compound & symmetry & case & theory & remark & IP [eV] \\
\hline
(100) orthorhombic ordered HgS$_{0.4}$Se$_{0.4}$Te$_{0.2}$ surface & No. 44 & 4.3-Å-thick slab & PBE & - & 5.11 \\
ZrO$_2$ & - & (100)-oriented film, with a thickness of about 10 Å & HSE06@PBE & - & 8.53 \\
ordered Sb$_2$Se$_{1.5}$Te$_{0.25}$S$_{1.25}$ & - & 2D sheet & PBE & - & 5.24 \\
GaN & - & (10$\bar{1}$0)-oriented film, ~8 Å thick, outermost Ga replaced by In & PBEsol & - & 4.81 \\
ZrTiN2I2 & Pmm2 & sheet, 1 layer & PBE & doubtful & 5.49 \\
HfO2 & Pca21 & (100) surface, 10.5 Å film & r²SCAN+rVV10 & - & 7.49 \\
cubic diamond (C) & - & (110) facet, 20.1 Å film with H-terminated surfaces & PBEsol & - & 2.94 \\
monoclinic ordered Mg$_{0.5}$Zn$_{0.5}$Cl$_2$ & No. 12 & 2D sheet, 2L & LDA & - & 8.12 \\
(10$\bar{1}$0) rhombohedral PbSnS$_2$ surface & No. 166 & 3.6-Å-thick slab & PBE & - & 4.33 \\
(010) alpha-CaH$_2$ surface & - & 8.9-Å-thick slab & r2SCAN & - & 4.69 \\
ScInN2 & Pmmn & (010) surface, 9.0 Å film & PBE & - & 4.03 \\
(100) tetragonal YSc$_2$InN$_4$ surface & No. 139 & 4.6-Å-thick slab & LDA & - & 3.88 \\
monoclinic SnSSe & No. 12 & 2D sheet, 3L & LDA & - & 6.24 \\
(11$\bar{2}$0) trigonal CSi$_3$ surface & No. 156 & 6.8-Å-thick slab & PBEsol & - & 4.73 \\
Al2PAs & R3m & (11-20) surface, 5.9 Å film & LDA & - & 5.43 \\
(11$\bar{2}$0) rhombohedral ordered Hg$_{0.5}$Zn$_{0.5}$Te surface & No. 160 & 6.7-Å-thick slab & PBEsol & - & 5.08 \\